Simulation summary

Pca2_1 Hf<sub>0.5</sub>Zr<sub>0.5</sub>O<sub>2</sub> (101) slab in vacuum (6 cation layers), c as the polar axis, Hf layers alternating with Zr layers, 37 Å² surface cell with 1 H⁺ bound to the negative side and 1 OH⁻ to the positive side by r2SCAN+rVV10 (remark: not checked against measurements; the bare film is only metastable) → total-energy change per pair of compensating surface charges, relative to the bare film, with H<sub>2</sub>O consumed (negative if favored) -3.115 eV
isolated AlN(0001) slab of 6 cation planes built from the P6_3mc wurtzite phase, 2×2 supercell, 1 OH⁻ adsorbed on the positive surface and as many H⁺ on the negative surface per 33 Å² cell by PBEsol on r2SCAN+rVV10 geometries (remark: not checked against measurements; unsure, as the film's gap is nearly or fully closed in r2SCAN+rVV10; includes the effect of the field from its faces' net charge; the bare film is only metastable; it may have no barrier to the lower form; only metastable) → total-energy change per pair of compensating surface charges, relative to the bare film, with H<sub>2</sub>O consumed (negative if favored) -5.768 eV